DFT results

interstitial H atom near the interface of Al₂SiO₅ with GaN(0001), 3.9 Å inside GaN from interface 1, where its (0001) Ga face meets Al₂SiO₅, bonds to 1 N in charge state +1 and to 3 Ga in charge state -1; HSE06 (remark: one site in one model; the H stays a proton, with its electrons on the stack's own atoms); total spin magnetization in charge state 0: 1 Bohr magnetons; d_min of the H atom (bond to N, q = 0): 1.038 Å; intrinsic atomic orbital (IAO) partial charge of H in charge state 0: 0.21 e; maximum on-site spin moment from Hirshfeld partitioning, on Ga, charge state 0: 0.30 Bohr magnetons
AlRh in Pm-3m, No. 221, Ge_Rh; r²SCAN (remark: not checked against measurements); heat of solution of germanium (references: bulk Ge and bulk Rh): 4.04 eV
amorphous In-Ga-Zn oxide (In:Ga:Zn = 2:1:3), O atom (bonded to 2 In and 1 Ga; 3.73 Å from the defect) at interstitial H (charge +1; as a hydroxyl; nearest metals Zn at 2.3 Å, Ga at 2.5 Å, Ga at 2.6 Å, In at 2.6 Å and In at 2.9 Å); HSE06 on r2SCAN geometries (remark: such values missed their lab check; a learned potential made the glass); ¹⁷O quadrupolar coupling constant C_Q: 4.41 MHz
the reaction cyclo[CCH(O)CHCHCH]* + O* → cyclo[C(O)CCHCHCH]* + OH* on Cu(111); harmonic transition-state theory on r2SCAN+rVV10//rev-vdW-DF2 (remark: the same calculation in rev-vdW-DF2 missed its lab check on barriers); 200 °C forward rate constant per site at unit coverages, log10(k/s⁻¹): 7.1; 300 °C forward rate constant per site at unit coverages, log10(k/s⁻¹): 8.2; 400 °C forward rate constant per site at unit coverages, log10(k/s⁻¹): 9.0; log10 of the reverse rate constant in s⁻¹ at 300 °C, per site at unit coverages: -0.8
Ir in Fm-3m, No. 225, (111) cleavage through a layer of substitutional S on Ir sites, Γ_S = 3.91 nm⁻² (1 per 4 primitive 2D cells), cell charge q = 0, cleaved between atomic planes spaced by 2.22 Å; RPBE on rescaled r2SCAN geometries (remark: not checked against measurements); relaxed W_sep (total for the two surfaces): 2.71 J m⁻²
non-crystalline Al₂SiO₅, reaction Al-O + NH3 → Al-NH2 + H-O of one molecule with one Al-O bond, one bond chosen as representative, 1.8 Å long, coordination 4 O at the attacked Al and 3 Al at the leaving O, angles to the bond at that O 123° and 127°; transition-state theory on r2SCAN+rVV10 (remark: not checked against measurements; a learned potential made the glass; other bonds change too; may be several orders of magnitude too high; the search is unsure in glasses with a metal; the attacked bond doesn't fully break; no tunnelling or back reaction); log10 of the rate in s⁻¹, normalized per bond, at the equilibrium gas loading for 1 bar and 25 °C: -45.6
InAs (F-43m) with Ca on 3.12% of the In sites (5.6×10²⁰ cm⁻³), periodic array of neutral dopants, at the undoped r2SCAN+rVV10 lattice, no spin-orbit coupling; HSE06 on r2SCAN geometries (remark: this method missed its lab check); doping-induced increase in optical bandgap: 0.458 eV; m*_opt (holes): 0.506 m₀; ħω_p: 1.23 eV
monoclinic O₂Zr, Ti_Zr, charge -1, spin 1/2, about C1 symmetry, nucleus: Zr with 7 O at 2.06 to 2.29 Å, 3.43 Å from the atom with the most spin; HSE06 (remark: hardly checked against measurements for such a metal; the isotropic part is numerically unsure by about 3 MHz; the isotropic part lacks core polarization); ⁹¹Zr hyperfine interaction tensor eigenvalue closest to zero: -3.71 MHz; A(⁹¹Zr) principal value (middle in magnitude): -4.18 MHz; largest-magnitude principal value of the ⁹¹Zr hyperfine tensor: -4.80 MHz
rearranged form of bare monoclinic HfO2(001), then modified (added HCl: 11.4 per nm²), recoil ejection of H2O from the surface, 1.06 nm² cell, 0 K, initial velocity along the outward normal given to the whole H₂O unit, which is anchored by 1 O-Hf bond and whose O sits 2.31 Å below the top atom; r²SCAN (remark: not checked against measurements); frozen-fragment dissociation energy for loss of neutral H₂O: 1.81 eV
tetragonal rutile O₂Sn, Sb_Sn–Al_Sn center, energetically preferred configuration in each charge state; HSEsol (remark: its two charges lie on unlike sites or axes; not checked against measurements); donor level (+/0) above E_v: 0.35 eV; ∂(ε(+1/0) − E_VBM)/∂P: -4 meV/GPa; pressure coefficient of the depth of the (+1/0) charge transition level below the conduction band edge: 58 meV/GPa
h-BN in P63/mmc, O on N's site next to Si on B's site, at the measured lattice, charge 0, atom: O with 2 B at 1.44 Å and 1 Si at 1.91 Å, part of the defect; HSE06 ΔSCF on r2SCAN geometries (remark: such values missed their lab check); ΔE_B(O 1s) relative to O_N (q = +1): -2.72 eV
non-crystalline Zr₂Al₂O₇, reaction Zr-O + NH3 → Zr-NH2 + H-O of one molecule with one Zr-O bond, for one 2.17 Å bond chosen for a low-energy transition state, attacked Zr bonded to 7 O, leaving O bonded to 1 Al and 2 Zr at 99° and 138° to that bond; r2SCAN+rVV10 (remark: this method missed its lab check on reaction energies; a learned potential made the glass; other bonds change too; the search is unsure in glasses with a metal; the attacked bond doesn't fully break); energy of the product minus that of the free molecule plus the empty glass: 0.66 eV
amorphous HfO₂ on an amorphous In₃GaZn₂O₈ substrate, O atom (bonded to 3 Hf at 2.04 to 2.31 Å; 5.0 Å from the defect's centre; 4.2 Å into the amorphous HfO2 from the interface) at an O vacancy (charge 0; 0.4 Å into the amorphous HfO2 from the interface) in a stack; PBEsol ΔSCF on HSE06 geometries (remark: atoms' shifts narrowly missed their lab check; one small model of the interface); O 1s chemical shift from the average binding energy in the bulk-like region of the amorphous HfO₂ in the absence of the defect: -0.18 eV; initial-state contribution to the O 1s core-level shift relative to the mean line position inside defect-free amorphous HfO₂: -0.13 eV; total minus initial-state O 1s BE shift, both measured from the mean line inside the amorphous HfO₂ with the defect absent: -0.05 eV
LaF₃(0001) facet, reaction La(CF3COO)2* + F* + CF3COOH(g) → La(CF3COO)3* + HF(g) at a top La atom (originally bonded to 9 F), surface area of 1.33 nm² per cell; ωB97M-V//r2SCAN+rVV10 (remark: not checked against measurements); reaction energy for uptake of the ligand: -0.37 eV
alpha-Al2O3 in R-3c, C on Al's site next to La on Al's site, in its lowest form at each charge; DD-r2SCAN (remark: the supercell may bias an open shell's anisotropy; not checked against measurements); lowest eigenvalue of the elastic dipole tensor in charge state 0 (positive for lattice expansion): 19.3 eV; intermediate principal elastic dipole component, charge 0 (sign convention: positive = expansive): 33.2 eV; largest principal value of the elastic dipole tensor in charge state 0 (positive for lattice expansion): 51.0 eV
N vacancy near the interface of SiO2 on Si3N4 (model 2), layer: amorphous Si₃N₄, distance from interface 2: 1.2 Å, bonded atoms: 3 Si; HISS (remark: one site in one model; a metastable level in HSE06; the same calculation in HSE06 missed its lab check); E(0/-1) − E_V, with E_V of amorphous Si₃N₄: 1.90 eV
SiO₂(101) (α-cristobalite, 4.9 single silanols/nm²), reaction O-AlMeCl* + H → O-AlMe* + HCl (ligand's removal by a hydrogen atom; following O-H* + AlMe2Cl → O-AlMeCl* + CH4; the grafted Al is bonded to one O and one OH of the surface), in-plane supercell area of 1.63 nm²; HSE06-D3(BJ)//r2SCAN+rVV10 (remark: not checked against measurements; no other adsorption site was searched); adsorption energy E_ads of the reactant (negative = exothermic): -0.04 eV
SiH₃N(CH₃)₂* splitting into N(CH₃)₂* and SiH₃* on the (112) facet of tetragonal WSi₂, Si-terminated, with 12.9 O per nm² preadsorbed, in-plane cell area 1.24 nm²; optB88-vdW//rev-vdW-DF2 (remark: the same calculation in rev-vdW-DF2 missed its lab check on clean surfaces' barriers; the surface itself rearranges; may include a further rebuilding of the surface; it binds differently on the clean surface); change in transition-state energy from the clean surface, with both energies relative to the gas: 0.83 eV
CZr in Fm-3m, No. 225, interstitial osmium diffusion; optB86b-vdW on r2SCAN geometries (remark: not checked against measurements); 3D migration barrier: 0.90 eV; highest saddle-point energy along the Os diffusion path relative to bulk Os: 9.29 eV
reaction Al(C2H5)(dmap)* → Al(dmap)* + C2H5* on Al-terminated NiAl(100), dmap: 1-dimethylamino-2-propoxide; rev-vdW-DF2 (remark: this method missed its lab check; the barrier may be far too high, as the path may not begin at the reactant's lowest pose; no saddle, as the path falls straight to the products); ΔE_max of the proposed path vs. adsorbed reactant: 0.25 eV
Ge–Si oxidation reaction between ClO⁻ and the Ge(SiH₃)₂(OH)–SiH₃ molecular cluster model of SiGe in aqueous solution, stepwise oxidation mechanism, 3 additional explicit waters, etchant concentration 1 mol/L; r2SCAN-D4/SMD//B3LYP-D4 (remark: this method missed its lab check; the change with temperature is unreliable; only the oxidant's O transfer was searched, and its Cl transfer may be much faster; ωB97M-V's barriers for Ge and SiGe are far above those from measured etch rates); decadic logarithm of the Eyring–Polanyi rate per bond in s⁻¹ at 80 °C with etchant at 1 mol dm⁻³: 6.0
formation of [Ce(C₂H₃O₂)₃(H₂O)₄] and 2 H₂O from [Ce(C₂H₃O₂)₂(H₂O)₆]⁺ and C₂H₃O₂⁻ in aqueous solution, ligand, in any protonation state: acetate; ωB97M-V/SMD//B3LYP-D4 with no outer waters (remark: this method missed its lab check; the method's mean absolute error on like measurements is 9.3 log units); log₁₀ K_bind (25 °C): 5.1; standard reaction free energy ΔG° at 25 °C: -28.8 kJ/mol
O-deficient, C-doped monoclinic Hf₀.₅Zr₀.₅O₂ (P21/c), 1.56% of anion sites holding C and 1.56% of O sites empty for charge neutrality, no applied stress, one SQS realization with cell contents Hf₁₆Zr₁₆CO₆₂; r2SCAN+rVV10; one third of the trace of the static dielectric tensor at fixed strain: 18.4; smallest principal value of ε_r^S (static): 15.6; ε_2^S (static, ε_1^S ≤ ε_2^S ≤ ε_3^S, principal values): 19.3; greatest principal value of the static relative permittivity tensor at zero strain change: 20.4
In/1T-SnS₂ monolayer (single adatom); transition-state theory on HSE06//r2SCAN+rVV10 with r2SCAN+rVV10's prefactor (remark: the same calculation in r2SCAN+rVV10 missed its lab check on barriers; the program warned about an electronic state; may depend on the cell and k-mesh; only a scale, as the barrier is under 3 kT); rate constant k_hop(250 °C) per path, easiest direction: 1.2e+11 s⁻¹; rate constant k_hop(400 °C) per path, easiest direction: 2e+11 s⁻¹
S-decorated V_As near the interface between Al₂O₃ and cation-terminated In₀.₅Ga₀.₅As(001), 2.0 Å beneath interface 1 in In₀.₅Ga₀.₅As, upper cation-terminated (001) In₀.₅Ga₀.₅As–Al₂O₃ interface; HSE06 (remark: one site in one model; shallow levels aren't counted); charge state stable throughout the band gap of In₀.₅Ga₀.₅As: 1 e
clean (110) AlAs, reaction GeH4(g) → GeH3* + H* (dissociative adsorption; GeH3 goes to the Al atom and H to the As atom) at two bonded surface atoms (bare Al and bare As), in-plane supercell area of 1.36 nm²; r2SCAN+rVV10 (remark: charges from the smooth valence density); summed Bader charge of the atoms from the gas phase at the TS: -0.57 e; total Bader charge of the incoming gas-phase atoms with the products adsorbed: -0.91 e
4H-CSi, Vac_C–S_C center, energetically preferred configuration in each charge state; DD-r2SCAN (remark: not checked against measurements); defect relaxation volume for q = 0: 8.4 Å^3; strain derivative of the formation energy in charge state 0 under tensile biaxial strain in the (001) plane: -143 meV/%; dE_f/dε for uniaxial stress ∥ [100] (ε > 0 in tension, q = 0, min. over orientations): -181 meV/%; strain sensitivity of the defect formation energy under [100] uniaxial tensile stress, signed maximum over orientations (q = 0): 57 meV/%
the reaction Hf(cyclo[CCHCHCHCH])(Cp)* → Hf(Cp)* + cyclo[CCHCHCHCH]* on Hf/N-terminated HfN(100); r2SCAN+rVV10//rev-vdW-DF2 (remark: this method puts whole depositions too far uphill); ΔE_rxn (species adsorbed separately): 1.05 eV
bixbyite In2O3 in Ia-3, Hf on In's site next to Mg on In's site, charge +1, spin 1/2, on the In site with 6 O at a mean 2.18 Å and the In site with 6 O at a mean 2.19 Å, about C1 symmetry, nucleus: O with 4 In at 2.13 to 2.32 Å, 2.66 Å from the atom with the most spin; HSE06; smallest-magnitude principal value of the ¹⁷O hyperfine tensor: 3.37 MHz; ¹⁷O principal hyperfine coupling constant (middle by magnitude): 3.79 MHz; principal component of A(¹⁷O) with the largest absolute value: -57.2 MHz; core spin-polarisation contribution to A_iso(¹⁷O): 17.6 MHz
gas-phase dissociation VCpF → VF + Cp; ωB97M-V//ωB97X-D3(BJ) (remark: not checked against measurements); bond dissociation energy (BDE) at 0 K: 4.55 eV
2H-MoTe2 (P63/mmc) with Sb on 2.08% of the Te sites (5.4×10²⁰ cm⁻³), bulk layered crystal, periodic array of neutral dopants, at the undoped r2SCAN+rVV10 lattice, no spin-orbit coupling; TASK on r2SCAN+rVV10 geometries (remark: not checked against measurements; the mass is rough, as the band is strongly mixed); zone-folding-corrected Fermi velocity ratio v_F(doped)/v_F(undoped band): 1.03
clean TiN(100), reaction Ti(OiPr)4 → Ti(OiPr)3* + OiPr* (dissociative adsorption), A = 1.16 nm² per surface cell; rev-vdW-DF2//r2SCAN+rVV10 (remark: r2SCAN+rVV10 missed its lab check on barriers; a structure isn't fully relaxed; crowded by its periodic images); activation barrier from the adsorbed state: 1.64 eV; TS energy vs. separated reactants: -2.15 eV; reverse activation energy: 0.49 eV; energetic span δE, max(E_j − E_i) with state j after state i: 1.64 eV